Calculated properties

At the r2SCAN level, BeS in P63mc (remark: signs depend on the cell's orientation) shows a linear electro-optic coefficient r33 of 0.29 pm/V, a linear electro-optic coefficient r13 of -0.14 pm/V and a linear electro-optic coefficient r51 of -0.14 pm/V.

At the r2SCAN level, 57R-SiC (remark: signs depend on the cell's orientation) shows a linear electro-optic coefficient r33 of -0.30 pm/V, a linear electro-optic coefficient r13 of 0.30 pm/V, a linear electro-optic coefficient r51 of 0.29 pm/V and a linear electro-optic coefficient r22 of -0.02 pm/V.